{"formula": "ferroelectric Pca2_1 Hf0.5Zr0.5O2(001) film sandwiched between W(110) electrodes under short-circuit conditions", "case": "8 cation planes thick, ordered alloy, bcc W strained to fit the film, abrupt single-domain model, polarization counted from cubic fluorite, with V in place of all the outermost cations and 1/2 O added for each outermost cation at its top interface, at the bottom electrode", "xc": "spin-polarized r²SCAN+rVV10 on geometries relaxed without spin", "remark": "the same calculation in r2SCAN+rVV10 missed its lab check; sensitive to spin; includes any change in the interface's bonding", "change in electron Schottky barrier height on polarization reversal (P away from minus toward the electrode) [eV]": -0.41}
{"formula": "zero-bias junction of FE Hf0.5Zr0.5O2(001) (Pca2_1) with Ta-terminated TaN(111) on both sides", "case": "8 cation planes thick, ordered alloy, rock-salt TaN strained to fit the film, abrupt single-domain model, polarization counted from cubic fluorite, with 1/2 F added for each outermost cation at its top interface, at the bottom electrode", "xc": "PBEsol with a finer k-mesh on r²SCAN+rVV10 geometries", "remark": "the same calculation in r2SCAN+rVV10 missed its lab check; an electrode reconstructed; includes any change in the interface's bonding", "change in electron Schottky barrier height on polarization reversal (P away from minus toward the electrode) [eV]": -0.73}
{"formula": "short-circuited Ir/o-Hf0.5Zr0.5O2/Ir heterostructure (polar Pca2_1 phase, all layers (111)-oriented)", "case": "6 cation planes thick, ordered alloy, fcc Ir strained to fit the film, abrupt single-domain model, polarization counted from cubic fluorite, with 1/2 H added for each outermost cation at its top interface, at the bottom electrode", "xc": "LDA on r²SCAN+rVV10 geometries", "remark": "the same calculation in r2SCAN+rVV10 missed its lab check; includes any change in the interface's bonding", "change in electron Schottky barrier height on polarization reversal (P away from minus toward the electrode) [eV]": -0.16}
{"formula": "short-circuited Pt/o-Hf0.5Zr0.5O2/Pt heterostructure (polar Pca2_1 phase, all layers (111)-oriented)", "case": "6 cation planes thick, ordered alloy, fcc Pt strained to fit the film, abrupt single-domain model, polarization counted from cubic fluorite, with 1/2 N added for each outermost cation at its top interface, at the top electrode", "xc": "r²SCAN+rVV10", "remark": "this method missed its lab check; an electrode reconstructed; includes any change in the interface's bonding", "change in electron Schottky barrier height on polarization reversal (P away from minus toward the electrode) [eV]": 0.75, "effective screening length of the metal–ferroelectric interface [angstrom]": 0.125}
{"formula": "a shorted capacitor of polar (Pca21) ZrO2 (111) between Ru(0001) electrodes", "case": "6 cation planes thick, hcp Ru strained to fit the film, abrupt single-domain model, polarization counted from cubic fluorite, with 1/2 O removed for each outermost cation at its top interface, at the top electrode", "xc": "PBEsol with a finer k-mesh on r²SCAN+rVV10 geometries", "remark": "the same calculation in r2SCAN+rVV10 missed its lab check; includes any change in the interface's bonding", "change in electron Schottky barrier height on polarization reversal (P away from minus toward the electrode) [eV]": -0.01}
{"formula": "a shorted capacitor of polar (Pca21) HfO2 (001) between Mo(110) electrodes", "case": "8 cation planes thick, bcc Mo strained to fit the film, abrupt single-domain model, polarization counted from cubic fluorite, with 1/2 H added for each outermost cation at its top interface, at the top electrode", "xc": "PBEsol with a finer k-mesh on r²SCAN+rVV10 geometries", "remark": "the same calculation in r2SCAN+rVV10 missed its lab check; includes any change in the interface's bonding", "change in electron Schottky barrier height on polarization reversal (P away from minus toward the electrode) [eV]": -0.42}
{"formula": "ferroelectric Pca2_1 HfO2(001) film sandwiched between W(110) electrodes under short-circuit conditions", "case": "8 cation planes thick, bcc W strained to fit the film, abrupt single-domain model, polarization counted from cubic fluorite, with 1/2 O removed and 1/2 N added for each outermost cation at its top interface, at the top electrode", "xc": "r²SCAN+rVV10", "remark": "this method missed its lab check; includes any change in the interface's bonding", "change in electron Schottky barrier height on polarization reversal (P away from minus toward the electrode) [eV]": 0.41, "effective screening length of the metal–ferroelectric interface [angstrom]": 0.033}
{"formula": "ferroelectric Pca2_1 Hf0.5Zr0.5O2(001) film sandwiched between Rh(110) electrodes under short-circuit conditions", "case": "monodomain ordered-alloy ferroelectric 8 cation layers thick, fcc Rh constrained to its in-plane lattice, abrupt interfaces, polarization with respect to Fm-3m fluorite", "xc": "PBEsol with a finer k-mesh on r²SCAN+rVV10 geometries", "remark": "the same calculation in r2SCAN+rVV10 missed its lab check; includes any change in the interface's bonding", "change in electron Schottky barrier height on polarization reversal (P away from minus toward the electrode) [eV]": -0.40}
{"formula": "ferroelectric Pca2_1 Hf0.5Zr0.5O2(111) film sandwiched between Ru(0001) electrodes under short-circuit conditions", "case": "6 cation planes thick, ordered alloy, hcp Ru strained to fit the film, abrupt single-domain model, polarization counted from cubic fluorite, with Ta in place of the metal of the electrode's first plane at its top interface, at the top electrode", "xc": "PBEsol on r²SCAN+rVV10 geometries", "remark": "the same calculation in r2SCAN+rVV10 missed its lab check; an electrode reconstructed; includes any change in the interface's bonding", "change in electron Schottky barrier height on polarization reversal (P away from minus toward the electrode) [eV]": 0.03}
{"formula": "shorted capacitor of polar (Pca21) Hf0.5Zr0.5O2 (001) on Ti-ended TiN(111) and under Au(111)", "case": "8 cation planes thick, ordered alloy, rock-salt TiN and fcc Au strained to fit the film, abrupt single-domain model, polarization counted from cubic fluorite, at the bottom electrode", "xc": "PBEsol on r²SCAN+rVV10 geometries", "remark": "the same calculation in r2SCAN+rVV10 missed its lab check; an electrode reconstructed; includes any change in the interface's bonding", "change in electron Schottky barrier height on polarization reversal (P away from minus toward the electrode) [eV]": 0.82}
{"formula": "zero-bias junction of FE Hf0.5Zr0.5O2(001) (Pca2_1) with C-terminated TaC(111) on both sides", "case": "8 cation planes thick, ordered alloy, rock-salt TaC strained to fit the film, single domain, polarization counted from cubic fluorite", "xc": "PBEsol with a finer k-mesh on r²SCAN+rVV10 geometries", "remark": "the same calculation in r2SCAN+rVV10 missed its lab check; an electrode reconstructed; an interface reacted; includes any change in the interface's bonding", "change in electron Schottky barrier height on polarization reversal (P away from minus toward the electrode) [eV]": -0.55}
{"formula": "a shorted capacitor of polar (Pca21) ZrO2 (001) between Ti-ended TiN(111) electrodes", "case": "8 cation planes thick, rock-salt TiN strained to fit the film, abrupt single-domain model, polarization counted from cubic fluorite, with 1/2 H added for each outermost cation at its top interface, at the top electrode", "xc": "r²SCAN+rVV10", "remark": "this method missed its lab check; a band edge is near the Fermi level in r2SCAN+rVV10, so carriers may spill into the film; electrons in the film probably pin an interface's barrier; includes any change in the interface's bonding", "change in electron Schottky barrier height on polarization reversal (P away from minus toward the electrode) [eV]": 0.07}
{"formula": "zero-bias junction of FE HfO2(001) (Pca2_1) with Ta-terminated TaC(111) on both sides", "case": "tFE = 8 cation layers, B1-TaC strained to the FE lattice, abrupt monodomain model, P vs. cubic fluorite", "xc": "TASK on r²SCAN+rVV10 geometries", "remark": "the same calculation in r2SCAN+rVV10 missed its lab check; includes any change in the interface's bonding", "change in electron Schottky barrier height on polarization reversal (P away from minus toward the electrode) [eV]": -0.85}
{"formula": "polar orthorhombic Hf0.5Zr0.5O2(001) thin film (space group Pca2_1) with silicon-terminated WSi2(001) top and bottom electrodes shorted together", "case": "8 cation planes thick, ordered alloy, tetragonal WSi2 strained to fit the film, abrupt single-domain model, polarization counted from cubic fluorite", "xc": "LDA on r²SCAN+rVV10 geometries", "remark": "the same calculation in r2SCAN+rVV10 missed its lab check; includes any change in the interface's bonding", "change in electron Schottky barrier height on polarization reversal (P away from minus toward the electrode) [eV]": -0.84}
{"formula": "a shorted capacitor of polar (Pca21) HfO2 (001) between Si-ended MoSi2(001) electrodes", "case": "8 cation planes thick, tetragonal MoSi2 strained to fit the film, abrupt single-domain model, polarization counted from cubic fluorite", "xc": "PBEsol with a finer k-mesh on r²SCAN+rVV10 geometries", "remark": "the same calculation in r2SCAN+rVV10 missed its lab check; includes any change in the interface's bonding", "change in electron Schottky barrier height on polarization reversal (P away from minus toward the electrode) [eV]": -0.91}
{"formula": "ferroelectric Pca2_1 ZrO2(001) film sandwiched between Cr(110) electrodes under short-circuit conditions", "case": "body-centred cubic Cr strained onto a film of 8 cation planes, atomically abrupt contacts, single-domain state, zero of polarisation at cubic fluorite", "xc": "PBEsol on r²SCAN+rVV10 geometries", "remark": "the same calculation in r2SCAN+rVV10 missed its lab check; includes any change in the interface's bonding", "change in electron Schottky barrier height on polarization reversal (P away from minus toward the electrode) [eV]": 0.15}
{"formula": "(001)-oriented ferroelectric PbZr0.5Ti0.5O3 film (P4mm) sandwiched between short-circuited nickel-terminated NiAl(001) electrodes", "case": "16 cation planes thick, ending in (Zr,Ti)O2 below and PbO above, ordered alloy, CsCl-type NiAl strained to fit the film, abrupt single-domain model, at the bottom electrode", "xc": "LDA on r²SCAN+rVV10 geometries", "remark": "the same calculation in r2SCAN+rVV10 missed its lab check; carriers spilled into the film in r2SCAN+rVV10, so barriers and fields reflect a pinned band edge, not the interface; includes any change in the interface's bonding", "change in electron Schottky barrier height on polarization reversal (P away from minus toward the electrode) [eV]": 1.34}
{"formula": "zero-bias junction of FE Hf0.5Zr0.5O2(001) (Pca2_1) with O-terminated RuO2(100) on both sides", "case": "8 cation planes thick, ordered alloy, rutile RuO2 strained to fit the film, abrupt single-domain model, polarization counted from cubic fluorite, with 1/2 O added for each outermost cation at its top interface, at the top electrode", "xc": "RPBE on r²SCAN+rVV10 geometries", "remark": "the same calculation in r2SCAN+rVV10 missed its lab check; sensitive to spin; includes any change in the interface's bonding", "change in electron Schottky barrier height on polarization reversal (P away from minus toward the electrode) [eV]": 0.01}
{"formula": "zero-bias junction of w-Ga0.67Sc0.33N(0001) with N-terminated VN(111) on both sides", "case": "thickness = 8 cation planes, lower-concentration cation in ordered zigzag chains, misfit strain applied to the rock-salt VN electrodes, abrupt interfaces and a single domain assumed", "xc": "spin-polarized r²SCAN+rVV10 on geometries relaxed without spin", "remark": "the same calculation in r2SCAN+rVV10 missed its lab check; an electrode reconstructed; includes any change in the interface's bonding", "change in electron Schottky barrier height on polarization reversal (P away from minus toward the electrode) [eV]": 0.33}
{"formula": "shorted MFM capacitor with a Pca21 Hf0.5Zr0.5O2(001) ferroelectric layer and SrVO3(001) electrodes (SrO termination)", "case": "8 cation planes thick, ordered alloy, cubic perovskite SrVO3 strained to fit the film, abrupt single-domain model, polarization counted from cubic fluorite", "xc": "spin-polarized r²SCAN+rVV10 on geometries relaxed without spin", "remark": "the same calculation in r2SCAN+rVV10 missed its lab check; the electrode is strained by up to 6.8%; sensitive to spin; includes any change in the interface's bonding", "change in electron Schottky barrier height on polarization reversal (P away from minus toward the electrode) [eV]": -0.76}
{"formula": "a shorted capacitor of wurtzite Al0.67Sc0.33N (0001) between Ti-ended TiN(111) electrodes", "case": "8 cation planes thick, ordered alloy with zigzag chains of the rarer cation, rock-salt TiN strained to fit the film, abrupt single-domain model, with Hf in place of all the outermost cations at its top interface, at the top electrode", "xc": "PBEsol with a finer k-mesh on r²SCAN+rVV10 geometries", "remark": "the same calculation in r2SCAN+rVV10 missed its lab check; the electrode is strained by up to 5.6%; includes any change in the interface's bonding", "change in electron Schottky barrier height on polarization reversal (P away from minus toward the electrode) [eV]": -0.13}
{"formula": "zero-bias junction of w-Ga0.67Sc0.33N(0001) with Ru-terminated RuAl(001) on both sides", "case": "8 cation planes, zigzag-chain ordered alloy of the minority cation, CsCl-type RuAl clamped to the film's in-plane lattice parameter, single-domain film", "xc": "PBEsol on r²SCAN+rVV10 geometries", "remark": "the same calculation in r2SCAN+rVV10 missed its lab check; an interface reacted; includes any change in the interface's bonding", "change in electron Schottky barrier height on polarization reversal (P away from minus toward the electrode) [eV]": 0.52}
{"formula": "ferroelectric orthorhombic (Pca2_1) Hf0.5Zr0.5O2(001) sandwiched between RuAl(110) electrodes under short-circuit conditions", "case": "8 cation planes thick, ordered alloy, CsCl-type RuAl strained to fit the film, abrupt single-domain model, polarization counted from cubic fluorite, with 1/2 O removed and 1/2 F added for each outermost cation at its top interface, at the top electrode", "xc": "TASK on r²SCAN+rVV10 geometries", "remark": "the same calculation in r2SCAN+rVV10 missed its lab check; includes any change in the interface's bonding", "change in electron Schottky barrier height on polarization reversal (P away from minus toward the electrode) [eV]": -0.81}
{"formula": "ferroelectric Pca2_1 Hf0.5Zr0.5O2(001) film sandwiched between Nb(110) electrodes under short-circuit conditions", "case": "tFE = 8 cation layers, cation-ordered, Nb (bcc) strained to the FE, abrupt interfaces, single domain, P referenced to Fm-3m fluorite", "xc": "TASK on r²SCAN+rVV10 geometries", "remark": "the same calculation in r2SCAN+rVV10 missed its lab check; includes any change in the interface's bonding", "change in electron Schottky barrier height on polarization reversal (P away from minus toward the electrode) [eV]": 0.10}